DFT results

formula  symmetry  theory  remark  energy of formation [eV/atom]
MgY₂Te₄  C2/m, #12  HSE  -  -1.49
Sc₂Fe₂CSn₂  C2/m, #12  r²SCAN  -  -0.38
TiIrAl₂  I4̄m2, #119  GGA-PBEsol  -  -0.66
Ag₂SiTe₃  Cmc2₁, #36  LDA  -  0.11
PtNb₂Te₆  C2/m, #12  vdW-DF-C09  -  -0.33
Cr₃Pd₇  C2/m, #12  GGA-PBEsol  not the ground state  0.00
Ni₁₀Al₂SeS₃  Amm2, #38  SevenNet-l3i5 (machine-learned potential)  doubtful: it includes the strain energy of another functional's geometry  -0.44
Mg₅Pt₂  C2/c, #15  HSE  doubtful: it includes the strain energy of another functional's geometry  -0.69
La₂Pd₃Zn₆  P6̄2m, #189  r2SCAN+SOC  doubtful: it includes the strain energy of another functional's geometry  -0.53
Li₃Hg₂In₃Se₃S₅  P1, #1  vdW-DF2  -  -0.97
PtBrCl₂  C2/c, #15  r²SCAN  -  -0.54
Rb₄ZnCdPbSn  Cm, #8  LDA  doubtful: it includes the strain energy of another functional's geometry  -0.16
CaTa₂O₆  C2/m, #12  r²SCAN  -  -3.24
Sr₂Pt₂AlGa₃Si₂  C2, #5  PET-OMat-S (machine-learned potential)  -  -0.70
Al₃In₂GaP₄As₂  Cm, #8  MACE-MPA-0 (machine-learned potential)  -  -0.42
PdNb₂Te₄Se₂  Cm, #8  r²SCAN  doubtful: it includes the strain energy of another functional's geometry  -0.59